crystal, symmetry, case, functional, thermopower at 600 K for a doping level of 1e+18 cm⁻³ [uV/K], thermopower at 600 K for a doping level of 1e+19 cm⁻³ [uV/K], thermopower at 600 K for a doping level of 1e+20 cm⁻³ [uV/K], thermopower at 600 K for a doping level of 1e+21 cm⁻³ [uV/K]
trigonal Ag3O, #162, conduction-band electrons, HSE06 + spin-orbit coupling, -97, -104, -122, -33
LiTaO2, P63/mmc, holes, r2SCAN + spin-orbit coupling, 551, 354, 171, 72